Simulation summary

compound, space group, method, result
Nd2MoC2, "P42/mnm, #136", DFT (r2SCAN), compression modulus 130 GPa
Y6ZnBi2, "P-62m, #189", r2SCAN+rVV10, magnetization 0.28 T; spin polarization P at the Fermi energy 44 %
Sr3USc2P6, "C2/m, #12", DFT (r2SCAN), energy separation ΔE to the next valence band 0.00 eV
Sc2MgO, "R-3m, #166", DFT (r2SCAN), absolute value of the nuclear quadrupole coupling constant of magnesium 9.72 MHz; highest pure quadrupole resonance frequency of magnesium 2.92 MHz; EFG tensor eigenvalue V_zz for O -1.28 ×10²¹ V/m²; O-site field-gradient asymmetry parameter 0.00; absolute value of the nuclear quadrupole coupling constant of oxygen 0.793 MHz; highest pure quadrupole resonance frequency of oxygen 0.238 MHz
C12H12Cl2CoN2, "P-1, #2", r2SCAN+rVV10, C24 4.0 GPa; C25 -2.0 GPa; C26 -0.1 GPa; C34 2.4 GPa; C35 1.9 GPa; C36 -0.8 GPa
La2CoGa4Sn2, "I4/mmm, #139", DFT (r2SCAN), EFG tensor eigenvalue V_zz for La -1.68 ×10²¹ V/m²; La-site field-gradient asymmetry parameter 0.08; absolute value of the nuclear quadrupole coupling constant of lanthanum 8.39 MHz; highest pure quadrupole resonance frequency of lanthanum 1.80 MHz; EFG tensor eigenvalue V_zz for Co 0.59 ×10²¹ V/m²; Co-site field-gradient asymmetry parameter 0.12
MgMnRh2, P4/mmm, DFT (r2SCAN), avg. Bader charge (Mg) 1.59 e; avg. Bader charge (Mn) 0.75 e; avg. Bader charge (Rh) -1.17 e
HfTi2Bi, "P4/mmm, #123", DFT (r2SCAN), Hf 5d PDOS at E_F (states/eV/Hf atom) 0.54; Ti 3d PDOS at E_F (states/eV/Ti atom) 1.17; Bi 6s PDOS at E_F (states/eV/Bi atom) 0.007; Bi 6p PDOS at E_F (states/eV/Bi atom) 0.10
lithium gadolinium tetraphosphate, "C2/c, #15", DFT (r2SCAN), C11 129 GPa; C12 36.6 GPa; C13 38.3 GPa; C22 134 GPa; C23 12.7 GPa; C33 113 GPa
Sr4Rh2TiO9, "P321, #150", DFT (r2SCAN), cell volume per atom 13.4 Å³/atom
TlPuTeO6, "C2/m, #12", DFT (r2SCAN), electron effective mass 3.10 mₑ
Cu2Au2Sn, "P4/mbm, #127", DFT (r2SCAN), real dielectric function ε_1(633 nm) -16; imaginary part of the dielectric constant at a wavelength of 633 nm 17